Computed values

Q: What does r2SCAN + T-matrix and Boltzmann transport give for a Sb substitutional on Sn (Sb$_\text{Sn}$) in cassiterite (SnO$_2$) (q = +1, without phonon-carrier scattering, orientational average) (remark: this method missed its lab check on dopants that give free carriers; the defect's scattering is probably a little low)?
A: The κ$_L$ at room temperature with 1 × 10¹⁷ defects/cm³ is 47.1 W m⁻¹ K⁻¹, the phononic thermal conductivity at room temperature with 1 × 10¹⁸ defects per cubic centimeter is 47.1 W m⁻¹ K⁻¹, the κ$_L$ at room temperature with 1 × 10¹⁹ defects/cm³ is 46.9 W m⁻¹ K⁻¹, the lattice thermal conductivity at room temperature for a defect concentration of 1 × 10²⁰ cm⁻³ is 45.3 W m⁻¹ K⁻¹ and the lattice thermal conductivity κ$_L$ (300 K, 1e21 defects/cm³) is 35.8 W m⁻¹ K⁻¹.